According to rev-vdW-DF2, AlH(N(CH3)2)2(ad) on the (111) face of Al3Sc ending in a mixed Al–Sc layer has a r(Al–H) within the adsorbate of 1.67 Å. According to rev-vdW-DF2, surface-bound AlH(MeNC(Me)NMe) on Rh(111) (Me-amd: N,N'-dimethylacetamidinate) has a r(Al–H) within the adsorbate of 1.99 Å. At the rev-vdW-DF2 level, AlH(CH3)I on the Al-terminated (110) surface of Al3Ta shows a r(Al–H) within the adsorbate of 1.81 Å and a r(Al–I) within the adsorbate of 2.78 Å.